Simulation summary

According to PBEsol, Ga$_2$Al$_2$N$_3$As (space group Cm, No. 8) (under biaxial strain of +1% in the (010) plane) has a calculated bandgap of 0.00 eV.